Simulation summary

Calculations on the tetragonal Sr-Mg-In compound Sr3MgIn2 (110) surface (P4/mmm, No. 123) (5.7 Å thick film) with DFT-r2SCAN yield an average nearest-neighbour interatomic distance of 3.428 Å, a separation of the film's two opposite outermost atomic planes of 3.545 Å and a minimum interatomic distance of 3.420 Å. Calculations on a slab cut parallel to the (110) plane of gadolinium platinum silicide GdPtSi (≈7 Å thick, Pt → Ni substitution at the outermost Pt sites) with DFT-PBEsol yield an average nearest-neighbour interatomic distance of 2.493 Å, a thickness d from the bottommost to the topmost atom of 5.559 Å and a shortest interatomic distance between a substituted site and the remainder of the film of 2.204 Å. With DFT-r2SCAN, we obtain for the orthorhombic Zr-Au-Al compound ZrAuAl2 (010) surface (Cmcm, No. 63) (15.3 Å thick film) an average nearest-neighbour interatomic distance of 2.667 Å, a separation of the film's two opposite outermost atomic planes of 13.46 Å and a minimum interatomic distance of 2.590 Å. With DFT-PBEsol, we obtain for the orthorhombic ordered Ta0.75Nb0.25N (100) surface (Imm2, No. 44) (4.4 Å thick film) an average nearest-neighbour interatomic distance of 2.096 Å, a separation of the film's two opposite outermost atomic planes of 2.795 Å and a minimum interatomic distance of 2.040 Å. Calculations on the tetragonal La1 O2 Sb1 Y1 (100) surface (I4mm, No. 107) (3.9 Å thick film) with DFT-r2SCAN yield an average nearest-neighbour interatomic distance of 2.400 Å, a separation of the film's two opposite outermost atomic planes of 3.603 Å and a minimum interatomic distance of 2.130 Å. With DFT-r2SCAN, we obtain for the (10-10) surface of Ti6BP2 (P-62m) (22.6 Å film) an average nearest-neighbour interatomic distance of 2.450 Å, a separation of the film's two opposite outermost atomic planes of 21.23 Å and a minimum interatomic distance of 2.301 Å. With DFT-PBEsol, we obtain for a slab cut parallel to the (100) plane of Al2 B1 P3 (slab thickness of about 7 Å, indexed in the ordered cell, P atoms nearest the surface replaced with Sb) an average nearest-neighbour interatomic distance of 2.129 Å, a thickness d from the bottommost to the topmost atom of 6.952 Å and a shortest interatomic distance between a substituted site and the remainder of the film of 2.222 Å. Calculations on the hexagonal hafnium nickel germanide HfNi3Ge2 (10-10) surface (P63/mmc, No. 194) (3.5 Å thick film) with DFT-r2SCAN yield an average nearest-neighbour interatomic distance of 2.401 Å, a separation of the film's two opposite outermost atomic planes of 2.321 Å and a minimum interatomic distance of 2.328 Å. With DFT-HSE06, we obtain for the tetragonal As1 O5 Ta1 (100) surface (P4/n, No. 85) (10.0 Å thick film) an average nearest-neighbour interatomic distance of 1.717 Å, a separation of the film's two opposite outermost atomic planes of 9.604 Å and a minimum interatomic distance of 1.600 Å. Calculations on a slab cut parallel to the (100) plane of yttrium indium gallium nitride YInGaN3 (slab thickness of about 11 Å, indexed in the ordered cell, N atoms nearest the surface replaced with As) with DFT-PBEsol yield an average nearest-neighbour interatomic distance of 2.126 Å, a thickness d from the bottommost to the topmost atom of 10.88 Å and a shortest interatomic distance between a substituted site and the remainder of the film of 2.422 Å. With DFT-HSE06, we obtain for the orthorhombic lead oxide Pb3O4 (100) surface (Pbam, No. 55) (17.0 Å thick film) an average nearest-neighbour interatomic distance of 2.200 Å, a separation of the film's two opposite outermost atomic planes of 16.19 Å and a minimum interatomic distance of 2.114 Å. Calculations on the rhombohedral ordered AlP0.4Sb0.6 (11-20) surface (R3m, No. 160) (6.2 Å thick film) with DFT-HSE06 yield an average nearest-neighbour interatomic distance of 2.468 Å, a separation of the film's two opposite outermost atomic planes of 4.944 Å and a minimum interatomic distance of 2.318 Å. With DFT-r2SCAN, we obtain for the tetragonal scandium hafnium silicide ScHf2Si2 (100) surface (P4/mbm, No. 127) (7.0 Å thick film) an average nearest-neighbour interatomic distance of 2.573 Å, a separation of the film's two opposite outermost atomic planes of 5.579 Å and a minimum interatomic distance of 2.370 Å. Calculations on the tetragonal Mn-Co compound Mn2Co (001) surface (I41/amd, No. 141) (5.2 Å thick film) with DFT-PBEsol (remark: not the ground state; doubtful) yield an average nearest-neighbour interatomic distance of 2.425 Å, a separation of the film's two opposite outermost atomic planes of 3.458 Å and a minimum interatomic distance of 2.414 Å. With DFT-PBEsol, we obtain for a slab cut parallel to the (110) plane of Ru-Ir compound RuIr8 (~12 Å slab cut parallel to {100} of the cubic parent structure, with Ni occupying the outermost Ir sites) an average nearest-neighbour interatomic distance of 2.549 Å, a thickness d from the bottommost to the topmost atom of 8.943 Å and a shortest interatomic distance between a substituted site and the remainder of the film of 2.483 Å. Calculations on the trigonal Zr-Ru-Zn compound Zr3RuZn2 (10-10) surface (P-3m1, No. 164) (4.0 Å thick film) with DFT-r2SCAN yield an average nearest-neighbour interatomic distance of 2.769 Å, a separation of the film's two opposite outermost atomic planes of 2.576 Å and a minimum interatomic distance of 2.754 Å. Calculations on the Cs2AgFeCl6 double perovskite (110) surface (10.7 Å thick film) with DFT-HSE06 (remark: not the ground state) yield an average nearest-neighbour interatomic distance of 2.662 Å, a separation of the film's two opposite outermost atomic planes of 10.62 Å and a minimum interatomic distance of 2.252 Å. Calculations on the trigonal Sr-Mg-Au-Ga compound SrMgAu2Ga2 (10-10) surface (P-3m1, No. 164) (7.7 Å thick film) with DFT-r2SCAN yield an average nearest-neighbour interatomic distance of 2.695 Å, a separation of the film's two opposite outermost atomic planes of 6.343 Å and a minimum interatomic distance of 2.495 Å. With DFT-r2SCAN, we obtain for the orthorhombic ruthenium tungsten oxide RuWO5 (100) surface (Pmma, No. 51) (9.6 Å thick film) an average nearest-neighbour interatomic distance of 1.842 Å, a separation of the film's two opposite outermost atomic planes of 8.332 Å and a minimum interatomic distance of 1.723 Å. With DFT-r2SCAN, we obtain for the (101) surface of Au4Cu (I4/mmm) (11.3 Å film) an average nearest-neighbour interatomic distance of 2.712 Å, a separation of the film's two opposite outermost atomic planes of 10.69 Å and a minimum interatomic distance of 2.594 Å. Calculations on the tetragonal Y-Ru-Ni compound Y3RuNi2 (110) surface (P4/mmm, No. 123) (9.4 Å thick film) with DFT-r2SCAN yield an average nearest-neighbour interatomic distance of 2.767 Å, a separation of the film's two opposite outermost atomic planes of 7.293 Å and a minimum interatomic distance of 2.693 Å. With DFT-PBEsol, we obtain for the tetragonal Fe-Pt-Ni compound Fe2PtNi (100) surface (I-4m2, No. 119) (5.5 Å thick film) an average nearest-neighbour interatomic distance of 2.487 Å, a separation of the film's two opposite outermost atomic planes of 3.591 Å and a minimum interatomic distance of 2.439 Å. Calculations on the monoclinic Rh-Cu-Al compound Rh2CuAl8 (010) surface (C2/m, No. 12) (13.6 Å thick film) with DFT-r2SCAN yield an average nearest-neighbour interatomic distance of 2.529 Å, a separation of the film's two opposite outermost atomic planes of 11.26 Å and a minimum interatomic distance of 2.455 Å. Calculations on a slab cut parallel to the (010) plane of manganese boride MnB4 (≈11 Å thick, B → Ga substitution at the outermost B sites) with DFT-PBEsol yield an average nearest-neighbour interatomic distance of 1.810 Å, a thickness d from the bottommost to the topmost atom of 11.12 Å and a shortest interatomic distance between a substituted site and the remainder of the film of 2.071 Å. With DFT-PBEsol, we obtain for the tetragonal uranium rhodium carbide U2RhC2 (001) surface (I4/mmm, No. 139) (12.3 Å thick film) an average nearest-neighbour interatomic distance of 2.216 Å, a separation of the film's two opposite outermost atomic planes of 10.45 Å and a minimum interatomic distance of 2.116 Å. Calculations on the monoclinic As1 Au1 Te1 (001) surface (C2/m, No. 12) (13.1 Å thick film) with DFT-r2SCAN yield an average nearest-neighbour interatomic distance of 2.554 Å, a separation of the film's two opposite outermost atomic planes of 11.85 Å and a minimum interatomic distance of 2.477 Å. With DFT-r2SCAN, we obtain for the orthorhombic Pt-Cu compound Pt2Cu (100) surface (Cmcm, No. 63) (7.5 Å thick film) an average nearest-neighbour interatomic distance of 2.615 Å, a separation of the film's two opposite outermost atomic planes of 5.623 Å and a minimum interatomic distance of 2.597 Å. Calculations on the orthorhombic CaGeO3 perovskite (001) surface (5.3 Å thick film) with DFT-PBEsol yield an average nearest-neighbour interatomic distance of 1.908 Å, a separation of the film's two opposite outermost atomic planes of 4.446 Å and a minimum interatomic distance of 1.757 Å. With DFT-r2SCAN, we obtain for the tetragonal lanthanum cobalt phosphide LaCo2P2 (100) surface (P4/nmm, No. 129) (8.0 Å thick film) an average nearest-neighbour interatomic distance of 2.330 Å, a separation of the film's two opposite outermost atomic planes of 6.470 Å and a minimum interatomic distance of 2.159 Å. With DFT-r2SCAN, we obtain for the tetragonal Ti-Ta-Nb-Ru compound Ti2Ta2NbRu5 (101) surface (P4/mmm, No. 123) (12.0 Å thick film) an average nearest-neighbour interatomic distance of 2.572 Å, a separation of the film's two opposite outermost atomic planes of 11.30 Å and a minimum interatomic distance of 2.425 Å. With DFT-r2SCAN, we obtain for the tetragonal B1 C2 La1 Y1 (100) surface (I4mm, No. 107) (11.2 Å thick film) an average nearest-neighbour interatomic distance of 1.851 Å, a separation of the film's two opposite outermost atomic planes of 9.585 Å and a minimum interatomic distance of 1.451 Å. With DFT-r2SCAN, we obtain for the cubic Ti-Ru-Co-Al compound TiRuCoAl (110) surface (F-43m, No. 216) (8.3 Å thick film) an average nearest-neighbour interatomic distance of 2.476 Å, a separation of the film's two opposite outermost atomic planes of 6.441 Å and a minimum interatomic distance of 2.391 Å.